Computed values

formula  symmetry  case  method  remark  E_form [eV]
Bi₂Te₃ (dibismuth tritelluride)  -  neutral vacant bismuth site (5-fold site) in a sheet, 30-atom cell, Bi-rich  r²SCAN  -  1.94
Mn6GeSi  P4/mmm  neutral Ge-on-Mn antisite (next to 8 Mn and 4 Si), 32-atom cell, from the pure elements  GGA-PBEsol  -  0.10
LuFe4Cu3O12  Im-3  neutral O vacancy, 40-atom cell, from the pure elements  r²SCAN  doubtful  2.47
Ti₅Ta₃C₄  R3m  neutral vacant carbon site (next to 2 Ta and 4 Ti), 24-atom cell, from the pure elements  HSE  doubtful: it includes the strain energy of another functional's geometry  2.99
Sr2Rh3PdGe4  P-4m2  neutral Rh vacancy (5-fold site), 30-atom cell, from the pure elements  optB86b-vdW  doubtful: it includes the strain energy of another functional's geometry  1.34
Ta₅BGe₃  P6₃/mcm  neutral vacant germanium site, 36-atom cell, from the pure elements  BEEF-vdW  doubtful: it includes the strain energy of another functional's geometry  2.15
Ti₅MoCu₂  I4/mmm  neutral vacant molybdenum site, 32-atom cell, from the pure elements  r²SCAN  -  2.84
CaPd₂Ag₄  I4/mmm  neutral vacant silver site, 28-atom cell, from the pure elements  HSE  doubtful: it includes the strain energy of another functional's geometry  0.40
SrCu2Al3  Cmcm  neutral B interstitial, 24-atom cell, from the pure elements  r²SCAN+D3(BJ)-ATM+SOC  doubtful: it includes the strain energy of another functional's geometry  1.44
WIr2Co  Amm2  neutral W-on-Ir antisite (site 3 of 3), 32-atom cell, from the pure elements  SevenNet-0 (machine-learned potential)  -  0.11
Cd₅ZnS₅Se  Cm  neutral interstitial lithium atom, 36-atom cell, from the pure elements  HSE  doubtful: it includes the strain energy of another functional's geometry  0.41
Cs2ZrSe3  Cmcm  neutral O interstitial, 24-atom cell, from the pure elements  GGA-PBEsol  -  -1.39
Sr₂Fe₂OSe₂F₂  I4/mmm  neutral iron self-interstitial, 36-atom cell, from the pure elements  r²SCAN+rVV10  doubtful: it includes the strain energy of another functional's geometry  2.74
Sr6AgIn  C2/m  neutral Ag vacancy, 32-atom cell, from the pure elements  optB88-vdW  doubtful: it includes the strain energy of another functional's geometry  0.89
TaPd₇  C2/m  neutral vacant palladium site (next to 10 Pd and 2 Ta), 32-atom cell, Pd-rich  r²SCAN+SOC  doubtful: it includes the strain energy of another functional's geometry  1.91
SnGe₅  P3̄m1  neutral vacant germanium site (site 5 of 5), 36-atom cell, Ge-rich  r²SCAN+SOC  doubtful: it includes the strain energy of another functional's geometry  2.71